First-principles data

Compound	Space group	Case	Method	E − E_WZ [meV atom⁻¹]
NiAs-type MgSe	P6_3/mmc	-	PBEsol+D4	-71.39
zinc blende BeTe	-	-	RPA@r²SCAN	-4.03
GaN	P63/mmc	-	GFN1-xTB (tight binding)	430.2
zinc blende BeS	F-43m	-	RPA@r²SCAN	-5.21
wurtzite CdO	P63mc	started as Cmc21	vdW-DF3-opt2	0.000
AlN	R3m	-	DFT-LDA	12.59